r2SCAN meta-GGA gives a Zn atom (bonded to 4 O; 2.50 Å from the defect) at interstitial H (charge -1; as a hydroxyl; nearest metals Zn at 2.5 Å, Zn at 2.5 Å, Zn at 2.5 Å, Zn at 2.6 Å and Zn at 3.1 Å) in amorphous In-Ga-Zn-O (In:Ga:Zn = 1:1:4) (remark: not checked against measurements; a learned potential made the glass; metals trap two of the electrons, and in HSE06 such forms are almost never as stable as charge +1; without the cell's charged background, about 0.2 eV higher per unit of positive charge; with the core hole its sign may differ) an initial-state Zn 1s binding-energy shift (relative to its element's mean in the defect-free film) of 0.66 eV and an initial-state Zn 1s binding-energy shift (relative to the same atom without the defect) of 0.34 eV.